{"formula": "RuCuAl", "sg": "Fmmm", "xc": "DFT (PBEsol)", "bulk modulus B_0 [GPa]": 189}
{"formula": "Ca3SSe2", "sg": "Immm", "xc": "DFT (PBEsol)", "bulk modulus B_0 [GPa]": 55}